Calculated properties

When orthorhombic In₂Au₃Ge [Cmc2₁, no. 36] is calculated with DFT (r2SCAN), the N(E_F) with SOC is 0.37 per eV per atom.

When hexagonal GaTa₄C₂S [P6̄m2, no. 187] is calculated with DFT (r2SCAN), the N(E_F) with SOC is 0.30 per eV per atom.

We ran DFT (r2SCAN) on orthorhombic ZnAu₃Sr₂ [Fmmm, no. 69] and found that its N(E_F) with SOC is 0.58 per eV per atom.

When cubic SnNi₄Ca [F4̄3m, no. 216] is calculated with DFT (r2SCAN), the N(E_F) with SOC is 0.81 per eV per atom.

We ran DFT (r2SCAN) on TaV3Mn4 [Pmmm] and found that its N(E_F) with SOC is 0.56 per eV per atom and its binding energy per atom relative to free atoms (SOC included) is 4.44 eV/atom.

We ran DFT (r2SCAN) on monoclinic SnAlPt₂ [P2₁/m, no. 11] and found that its N(E_F) with SOC is 0.32 per eV per atom.

We ran DFT (r2SCAN) on cubic Ir₃ScB [Pm3̄m, no. 221] and found that its N(E_F) with SOC is 0.43 per eV per atom and its binding energy per atom relative to free atoms (SOC included) is 6.54 eV/atom.

When SrAuAl [P4/nmm] is calculated with DFT (r2SCAN), the N(E_F) with SOC is 0.52 per eV per atom.